DFT results

Within r2SCAN, tetragonal RuNi in No. 123 is found to have a formation enthalpy of 0.2 eV per atom.
The (110) surface of Li3Cd in Fm-3m (4.7 Å film) was studied in PET-OMAD-S (machine-learned potential), where its γ_surf equals 0.6 J m-2.
an orthorhombic GeSiO4(010) slab in No. 65 (t_film = 9.3 Å) was studied in PBE0@PBE, where its calculated E_g^dir equals 4.529 eV.
Within PBEsol, the (001) surface of CuS2 in Pa-3 (11.4 Å film) is found to have an E_vac − E_F of 5.1 eV.
Within BLYP, a MnP-type PtSi(001) slab (t_film = 5.9 Å) is found to have a N(E) within ~0.2 eV of E_F of 0.546 states/eV per atom.
a cubic LiAg2Ga(110) slab in No. 225 (t_film = 6.6 Å) was studied in PET-MAD-S 1.6 (machine-learned potential), where its γ_surf equals 0.8 J m-2.
Within PBE, an orthorhombic TiNbSi4(110) slab in No. 22 (t_film = 6.2 Å) is found to have a N(E) within ~0.2 eV of E_F of 0.594 states/eV per atom.
a tetragonal Co3Ag(100) slab in No. 139 (t_film = 7.4 Å) was studied in PW91, where its N(E) within ~0.2 eV of E_F equals 1.167 states/eV per atom, its spin polarisation in the vicinity of the Fermi level equals -75.46 % and its maximum site-projected spin moment equals 1.842 μB.
Within PBE0@PBE, GaAl2P3 in Imm2 is found to have a calculated E_g^dir of 3.295 eV.
Within PW91, substitutional P (PC) in a sheet of C (3.12% P substitution) is found to have a calculated E_gap (HOMO-LUMO) of 0.198 eV.
Within PBE+D3(BJ), an I atom occupying a Te lattice site (ITe) in trigonal Sn2S2SeTe in No. 156 (ε_biaxial = +1%, strain plane (0001) in the ordered-cell basis, doping level 1/4) is found to have a unit cell dimension a of 3.837 Å, a c-axis lattice parameter of 12.03 Å, an average distance from the dopant site to its 3 nearest neighbors of 3.090 Å and a relative variation of the volume per atom of 0.809 %.
Within PBEsol, a hexagonal NiPt(11-20) slab in No. 187 (t_film = 8.0 Å) is found to have a N(E) within ~0.2 eV of E_F of 1.559 states/eV per atom, a spin polarisation in the vicinity of the Fermi level of -58.76 % and a maximum site-projected spin moment of 0.867 μB.
Within PET-OMat-S (machine-learned potential), HgGeNAs in P3m1 is found to have an average volume per atom of 21 Å3/atom.
Within r2SCAN, monoclinic ScGaAl2P4 in No. 6 is found to have an average volume per atom of 22 Å3/atom.
A (10-10) film of AlCu (roughly 7 Å in thickness, a {211} face of the cubic parent, outermost copper substituted with nickel) was studied in PBEsol, where its E_vac − E_F equals 4.4 eV.
Within SevenNet-0 (machine-learned potential), a tetragonal Nb2Cr2CN(110) slab in No. 99 (t_film = 6.4 Å) is found to have a γ_surf of 2.0 J m-2.